DFT results

Formula, Symmetry, System, Theory, Remark, Result
gas-phase dissociative electron attachment e⁻ + RhCp(thf) → Rh(thf)⁻ (as loosely held pieces) + Cp, -, thf: tetrahydrofuran, PBE0-D3(BJ)//ωB97X-D3(BJ), not checked against measurements, thermochemical reaction threshold ΔE(0 K) 2.59 eV
elemental silicon, "Fd-3m, cubic", "Si_i at the Lomer dislocation, Burgers vector 1/2⟨110⟩, line along ⟨110⟩, glide plane (001), core structure: 5/7 ring, one defect per 15.4 Å of line", DFT (r2SCAN), this method missed its lab check; the crystal between the cell's cores is strongly sheared, "defect–dislocation binding energy at EF = EV + 0.21 eV, positive for attraction 1.64 eV; defect–dislocation binding energy at EF = EV + 0.54 eV, positive for attraction 2.30 eV"
removal of one chlorine atom from an isolated MoCl5 molecule to leave MoCl4, -, -, r2SCAN-D4//ωB97X-D3(BJ), not checked against measurements, BDE(0 K) 2.08 eV
bare (110) face of tungsten, -, "reaction AlMe2(OiPr) → AlC4H10O* + CH3* (AlMe2(OiPr) = isopropoxodimethylaluminium) at a full inhibitor layer of acetic acid (bound by AcOH → C2H3O2* + ½ H2; 7.4 per nm²), lateral cell area 1.48 nm², under 10 Pa of gas", transition-state theory on rev-vdW-DF2//r2SCAN+rVV10, "not checked against measurements; from a constrained structure, not a true saddle; with estimated vibrations", "common logarithm of the forward reaction rate coefficient (per second, from the adsorbed state) at 250 °C -60.4"
amorphous In-Ga-Zn oxide (In:Ga:Zn = 1:1:2), -, "O atom (bonded to 1 In and 2 Zn; to 1 In and 3 Zn without the defect; 3.20 Å from the defect) at interstitial H (charge -1; as a hydroxyl; nearest metals Zn at 2.4 Å, Zn at 2.5 Å, Zn at 2.6 Å, In at 2.8 Å and Zn at 3.1 Å)", HSE06 on r2SCAN geometries, "such values missed their lab check; a learned potential made the glass; it may ionize in a larger cell; metals trap two of the electrons, and in HSE06 such forms are almost never as stable as charge +1", ¹⁷O C_Q 4.59 MHz
bare TiN(100), -, "reaction [C4H10O3P]* + Ru(tmm)(CO)3 → [C4H10O3P]Ru(tmm)(CO)2* + CO (Ru(tmm)(CO)3 = tricarbonyl(trimethylenemethane)ruthenium) at a full inhibitor layer of butylphosphonic acid (bound by BuPO3H2 → PC4H10O3* + ½ H2; 5.6 per nm²), 1.78 nm² cell, gas at 10 Pa", transition-state theory on optB88-vdW//r2SCAN+rVV10, "not checked against measurements; from a constrained structure, not a true saddle; its electronic state is in doubt; the final products' energy is unknown; with estimated vibrations", "lg(r_net / s⁻¹) per site, competing pathways excluded, T = 150 °C -107.8; lg(r_net / s⁻¹) per site, competing pathways excluded, T = 250 °C -87.7; lg(r_net / s⁻¹) per site, competing pathways excluded, T = 350 °C -74.0"
"hydroxylated (-111) surface of monoclinic ZrO2, with 4.5 bridging OH groups per nm²", -, "tetrakis(dimethylamido)hafnium adsorbed on a full inhibitor layer of butanal (bound by butanal + H* → C4H9O*; 3.0 per nm²), 1.33 nm² surface unit cell", transition-state theory on HSE06-D3(BJ)//r2SCAN+rVV10, not checked against measurements; with estimated vibrations, Arrhenius Ea for molecular desorption at 250 °C 0.74 eV; log10 of the molecular desorption rate constant in s⁻¹ at 150 °C 10.2; log10 of the molecular desorption rate constant in s⁻¹ at 250 °C 11.9; log10 of the molecular desorption rate constant in s⁻¹ at 350 °C 13.1
"MeCHO adsorbed on amorphous Si2N2O with 1.7 NH2, 3.4 OH and 3.4 NH per nm²", -, "coverage 0.85 per nm², intact", rev-vdW-DF2//r2SCAN+rVV10, "not checked against measurements; one small patch, and a learned potential made the glass; the surface is metastable, as it has a lower form; at best metastable, as a reacted form is lower in r2SCAN+rVV10", "adsorption energy, defined as E(adsorbate/surface) − E(surface) − E(free adsorbate) -1.12 eV"
amorphous InGaZnO4 of low density (5.53 g/cm³), -, "In atom (bonded to 5 O; 3.45 Å from the defect) at interstitial H (charge -1; as H on metal; nearest metals In at 1.8 Å, In at 2.1 Å, Zn at 2.9 Å, In at 3.4 Å and In at 3.5 Å)", DFT (r2SCAN), "not checked against measurements; a learned potential made the glass; usually not the lowest form at this charge; without the cell's charged background, about 0.2 eV higher per unit of positive charge; with the core hole its sign may differ", "In 1s binding energy shift without final-state effects, relative to the In average in the defect-free film -0.41 eV; initial-state indium 1s core-electron binding energy minus that of the same atom without the defect -0.12 eV"
Ni5Al3, Cmmm, "interstitial Ni, with the a axis shorter than b", RPBE, not checked against measurements, "E_f,eff (300 °C, stoichiometric composition) 3.35 eV"
insertion channel of the gas-phase SiH2 + B(CH3)3 reaction leading to CH3B(CH3)SiH2CH3, -, -, collision theory for hard spheres 5 Å across, "not checked against measurements; no saddle was found, and the real rate may be far lower; may be far slower at low pressure", upper-bound log₁₀[k∞(100 °C)/(cm³ molec⁻¹ s⁻¹)] -9.3; upper-bound log₁₀[k∞(200 °C)/(cm³ molec⁻¹ s⁻¹)] -9.3; upper-bound log₁₀[k∞(300 °C)/(cm³ molec⁻¹ s⁻¹)] -9.2; upper-bound log₁₀[k∞(400 °C)/(cm³ molec⁻¹ s⁻¹)] -9.2
amorphous SiO2 with 4.1 OH per nm², -, "reaction CoCp(CO)2 → Co(C5H5)(CO)* + CO (CoCp(CO)2 = dicarbonyl(cyclopentadienyl)cobalt), 1.45 nm² cell", ωB97M-V//r2SCAN+rVV10, not checked against measurements; one patch of a glass that a learned potential made; the slab has a lower form, "reaction energy to the adsorbed products, relative to the separated reactants 0.71 eV; reaction energy between isolated reactants and isolated products 0.89 eV; product desorption energy 0.18 eV"